We ran r²SCAN on ScPt2Ga [I4/mmm] and found that its principal EFG component V_zz at the Sc site is -1.37 ×10²¹ V/m², its electric field gradient asymmetry η at the scandium nucleus is 0.00, its absolute value of the nuclear quadrupole coupling constant of scandium is 7.27 MHz, its maximum scandium nuclear quadrupole resonance (NQR) frequency is 1.56 MHz, its principal EFG component V_zz at the Ga site is 1.62 ×10²¹ V/m² and its electric field gradient asymmetry η at the gallium nucleus is 0.00.
When the lanthanum ruthenium rhodium boride La2RuRh4B4 [Fmmm] is calculated with r²SCAN, the R(450 nm) is 47 %, the R(550 nm) is 54 %, the R(633 nm) is 55 % and the R(650 nm) is 55 %.